Computed values

clean Mo(110) + 7.2 H/nm², recoil ejection of MoH from the surface, whole MoH group kicked away from the surface along its normal, ligands shared with neighbours included, 10 Mo-Mo, 1 Mo-H and 2 H-Mo surface bonds, Mo 1.11 Å below the topmost atom, 0.84 nm² slab cell at 0 K, single trajectory, 8.089 eV recoil, fragment = kicked atoms and clinging ligands, less whatever has broken away | r²SCAN molecular dynamics | out-of-plane kinetic energy of the departing fragment at 145.93 fs 0.68 eV | out-of-plane kinetic energy of the departing fragment at 196.18 fs 0.37 eV